## Ag5Al2 [I4/mmm], (110) slab, film thickness 10.8 Å
DFT-HSE06 results
WF: 4.39 eV

## Ag6AsPO6 [R3]
MACE-MPA-0 (machine-learned potential) results
ΔH_f: -0.78 eV per atom

## Hf6PdIn2 [P-62m], neutral H interstitial, 27-atom cell
DFT-r2SCAN results
maximum host-atom displacement: 0.043 angstrom

## BaPdSi3 [I4mm]
DFT-PBEsol results
density of states within about 0.4 eV of the Fermi energy: 0.331 states/eV per atom

## CdHfN2 [P3m1]
DFT-HSE06 results
computed band gap: 2.20 eV

## NbTi3O8 [C2/m], Hf on the Ti site (Hf(Ti)) (site 1 of 2), on 1 of 12 sublattice sites
DFT-HSE06 results
remark: doubtful: the cells may differ in a second way, such as a distortion that only some of them made, so their differences needn't come from the stated change
density of states within about 0.4 eV of the Fermi energy: 0.274 states/eV per atom

## Ti4RuNi3Si4 [Pm], neutral Si vacancy (V(Si)) (site 4 of 4), 24-atom supercell
DFT-r2SCAN results
density of states within about 0.4 eV of the Fermi energy: 0.715 states/eV per atom

## Ca4ZrPd5, (110) film, t_film ≈ 10 Å, surface ∥ parent {110}_cubic, outermost Ca → La
SG4 results
WF: 2.79 eV

## SrNi4Sn2 [I4/mcm], (101) slab, film thickness 13.7 Å
DFT-HSE06 results
computed band gap: 0.00 eV

## ScHfN2 [R-3m], (11-20) slab, film thickness 4.8 Å
r²SCAN+SOC results
remark: doubtful: it includes the strain energy of another functional's geometry
surface energy γ: 3.25 J/m²

## Mg2Pd2In3 [C2/m], (110) slab, film thickness 7.8 Å
DFT-PBEsol results
remark: doubtful: the cells may differ in a second way, such as a distortion that only some of them made, so their differences needn't come from the stated change
surface energy γ: 0.85 J/m²

## In3GaAs4 [P-4m2], neutral As vacancy (V(As)) (site 4 of 5), 32-atom simulation cell, with respect to the elemental phases
PET-OMat-S (machine-learned potential) results
defect formation energy: 1.94 eV

## Li2NbF6 [P-31m], (10-10) slab, film thickness 12.8 Å
DFT (LDA) results
density of states within about 0.2 eV of the Fermi energy: 1.488 states/eV per atom

## PdAu2In [I-4m2], neutral Pd on the In site (Pd(In)), 32-atom simulation cell, with respect to the elemental phases
r²SCAN+SOC results
remark: doubtful: it includes the strain energy of another functional's geometry
defect formation energy: 0.37 eV

## Nb3MoCN2 [Immm], (100) slab, film thickness 4.4 Å
DFT-HSE06 results
remark: doubtful
density of states within about 0.2 eV of the Fermi energy: 0.282 states/eV per atom

## sulphotsumoite (Bi3Te2S), Zn on the Bi site (Zn(Bi)) (next to 3 Bi), 5.56% Zn-doped
r²SCAN+D4 results
remark: doubtful: the moment doesn't fit the electron count, so bands are partly filled on this k-mesh
M_tot per cell: 0.523 μB
highest spin moment of any atom: 0.051 μB